First-principles data

4H-carborundum, phosphorus incorporated on the silicon sublattice (PSi), 4H, Si(k) site, q = +1, defect concentration 1×10²⁰ cm⁻³, free-carrier scattering neglected, directionally averaged by HSE06 (partly with r2SCAN force constants) + T-matrix and Boltzmann transport (remark: the same calculation in r2SCAN missed its lab check on dopants that give free carriers; the defect's scattering is probably a little low) -> κ_ph at room temperature for a 20 nm phonon-boundary scattering length 32.4 W m⁻¹ K⁻¹, κ_ph at room temperature for a 100 nm phonon-boundary scattering length 94.5 W m⁻¹ K⁻¹, κ_ph at room temperature for a 1000 nm phonon-boundary scattering length 239 W m⁻¹ K⁻¹
monoclinic ZrO2 (space group P21/c), Al on Zr's site next to C on O's site, charge +3, at a 3-fold site of O, C1 symmetry, local vibrational mode: the highest of 3, mainly a stretch of O-C by PBEsol at r2SCAN's lattice (remark: its lab check passed, but had no case like this) -> harmonic vibrational frequency 1446 cm^-1
clean TiN(100), WF6 adsorbed on a full inhibitor layer of acetic acid (bound by AcOH → C2H3O2* + ½ H2; 5.6 per nm²), less one molecule per cell,, slab cell with a surface area of 1.78 nm² by transition-state theory on rev-vdW-DF2//r2SCAN+rVV10 (remark: not checked against measurements; with estimated vibrations) -> Arrhenius activation energy of molecular desorption at 400 °C 1.84 eV, lg(k_des/s⁻¹), molecular desorption, T = 250 °C 0.2, lg(k_des/s⁻¹), molecular desorption, T = 400 °C 4.1, lg(k_des/s⁻¹), molecular desorption, T = 550 °C 6.6
Sr/Ta co-substituted Pca2₁ ZrO2 (Sr on 3.12% of cation sites, Ta on 6.25% of cation sites), zero stress, one Zr29Ta2SrO64 special quasirandom structure (SQS) by PBEsol (remark: not checked against measurements) -> a 5.264 Å, b 5.056 Å, c 5.080 Å
elementary step CCHCH2CCCHCHC* + * → CCH2CHC* + CCHCHC* on Rh(211) by optB88-vdW//rev-vdW-DF2 (remark: the same calculation in rev-vdW-DF2 missed its lab check) -> E_TS − E_IS, with the adsorbed reactant as initial state 1.69 eV
the reaction CCHC(C)O* + O* → CCC(C)O* + OH* on Mo(321) by harmonic transition-state theory on rev-vdW-DF2 (remark: this method missed its lab check on barriers) -> log10 of the site-normalized forward rate constant in s⁻¹ at unit coverages, 200 °C -5.5, log10 of the site-normalized forward rate constant in s⁻¹ at unit coverages, 300 °C -2.2, log10 of the site-normalized forward rate constant in s⁻¹ at unit coverages, 400 °C 0.1, base-10 logarithm of the per-site reverse rate constant in s⁻¹ at 300 °C and unit coverages 4.3
hydroxyl-terminated α-Al2O3(0001) at a bridging OH coverage of 15.3 nm⁻², F atom (in F5Mo; bonded to Mo) of the adsorbed product of the step O-H* + MoF6 → O-MoF5* + HF, areal coverage of 0.73 per square nanometer by r2SCAN on r2SCAN+rVV10 geometries (remark: the product may have lower forms; less sure, as electrons probably drifted into a level that the hole pulls down; a charge-transfer final state, so the main line may lie higher) -> net Bader charge of the core-ionized fluorine atom, core-hole charge included 0.05 e, ΔN_Bader of the adsorbate (core-hole state minus ground state, overestimates charge transfer) 0.43
electron-impact ion-pair formation from gas-phase MoO2HCl giving rearranged Mo(O)HCl⁺ and O⁻ by PBE0-D3(BJ)//ωB97X-D3(BJ) (remark: not checked against measurements) -> thermochemical threshold E_th(0 K) 13.12 eV